DFT results

K₃NbO₄ (I4/mmm) was studied in optB88-vdW (remark: doubtful), where its electron band mass equals 0.42 m_0.

Mg₄SSe₂Te (C2/m) was studied in LMBJ (remark: doubtful), where its electron band mass equals 0.32 m_0.

Within rev-vdW-DF2, AgBO₂ (silver metaborate) (C2/m) is found to have an electron band mass of 0.70 m_0.

Sr2CaMg6N6 (P-31m) was studied in LMBJ (remark: doubtful), where its electron band mass equals 0.65 m_0.

SrCa2S3 (P-3m1) was studied in DFT-r2SCAN, where its electron band mass equals 0.42 m_0.

HfPtSi (F-43m) was studied in SCAN, where its electron band mass equals 1.09 m_0.

GaIBr (C2/m) was studied in HSE06+D3(BJ), where its electron band mass equals 0.34 m_0.

Cd₂Sc₃InO₈ (R-3m) was studied in DFT-r2SCAN, where its electron band mass equals 0.34 m_0.

Within DFT (LDA), Ca₂MgCrO₆ (I4/m) is found to have an electron band mass of 1.00 m_0.

Within SG4, MgCdZn₃Se₅ (R3m) is found to have an electron band mass of 0.10 m_0.

Within DFT (LDA), Sr₂SCl₂ (P-3m1) is found to have an electron band mass of 0.62 m_0.

Within DFT-r2SCAN, Al₄BN₅ (R3m) is found to have an electron band mass of 0.39 m_0.

Cd4SSe2Te (I-42m) was studied in DFT-r2SCAN, where its electron band mass equals 0.10 m_0.

MgCd4SSe4 (R3m) was studied in DFT (LDA), where its electron band mass equals 0.07 m_0.

CsRb₂K₃TeS₂Se₃ (P1) was studied in DFT (LDA), where its electron band mass equals 0.39 m_0.

MgY₂GeN₄ (I-42m) was studied in DFT-PBEsol, where its electron band mass equals 0.27 m_0.